First-principles data

Q: What does r2SCAN give for substitutional Ta on the Si site at the 90° Shockley partial dislocation in Si (#227) (Burgers vector 1/6⟨112⟩, line along ⟨110⟩, glide plane (111), core structure: glide set, with the single-period reconstruction, one defect per 15.4 Å of line) (remark: this method missed its lab check; the clean core has a lower form, which was corrected for)?
A: The E_b to the dislocation (q = 0, E_b > 0 attractive) is 1.72 eV, the E_b to the dislocation (q = +1, E_b > 0 attractive) is 1.67 eV and the E_b to the dislocation (q = -1, E_b > 0 attractive) is 1.82 eV.

Task: estimate the r2SCAN result for W on Si's site at the C core of the Frank partial of vacancy type in SiC (P63mc) (4H polytype, Burgers vector 1/4[0001], line along ⟨11-20⟩, fault plane (0001), lowest core structure found, one defect per 12.3 Å of line) (remark: this method missed its lab check in Si).
Answer: binding energy to the dislocation (positive = attractive) for a mid-gap Fermi level, charge state 0 at the core and +1 in the bulk 2.43 eV, E_b to the dislocation (q = +1, E_b > 0 attractive) 2.20 eV and E_b to the dislocation (q = 0, E_b > 0 attractive) 2.47 eV